crystal; case; method; remark; ε(+2/+1) − E_VBM of bixbyite In₂O₃ [eV]; ε(+1/0) − E_VBM of bixbyite In₂O₃ [eV]
amorphous Al₂O₃/bixbyite In₂O₃(001) heterostructure containing a near-interface C_O center with extra H; 2.5 Å into the bixbyite In2O3 from interface 1; TASK; "one site in one model; a metastable level in HSE06; includes a wider rearrangement of the stack; the same calculation in HSE06 missed its lab check"; 1.56; 1.82